Calculated properties

Q: What does DFT (LDA) give for AgRh3Cu6 (Pm, monoclinic) (remark: doubtful: it includes the strain energy of another functional's geometry)?
A: The E_mix (ref. Rh2Cu3 and Ag2Cu3, both R-3m) is 56.72 meV per atom.